Cd$_5$Mg$_3$S$_6$Se$_2$ (Cm)
functional: MS2
computed widest DOS gap near the Fermi level E$_F$: 1.851 eV
computed HOMO-LUMO gap: 1.851 eV

Sn$_3$Zr$_2$S$_3$Se$_7$ (P1), neutral Sn-site vacancy ($\mathrm{V_{Sn}}$) (site 1 of 3), 30-atom host supercell, chemical potentials taken from the elemental phases
functional: r2SCAN+rVV10+SOC
remark: doubtful: it includes the strain energy of another functional's geometry
ΔE$_f$: 4.5 eV

SnInBr$_3$ (R3c), substitutional Mn impurity at the In site ($\mathrm{Mn_{In}}$), on 1 of 6 sublattice sites
functional: GGA-PBEsol
ΔE$_{sub}$: 1.6 eV

Hf4Ti2Si3Ge (Amm2)
functional: GGA-PBEsol
density of states within about 0.4 eV of the Fermi energy: 0.780 states/eV per atom
VRH shear modulus G: 102.8 GPa
E$_{VRH}$: 251.6 GPa
highest Γ-point phonon frequency of the simulation cell: 426.6 cm⁻¹
ΔH$_{mix}$ relative to Hf$_2$TiSi$_2$ (P4/mbm) and Hf$_2$TiGe$_2$ (P4/mbm): 0.898 meV per atom
ν (Hill average): 0.223